DFT results

| Formula | System | Functional | Remark | Solution energy at the lowest site (from the free gas, negative if bound, median over 5 cells) [eV] |
|---|---|---|---|---|
| amorphous Zr2Al2O7 | one Ne atom | PBE0-D3(BJ) on r2SCAN+rVV10 geometries | not checked against measurements; a learned potential made the glass | 0.43 |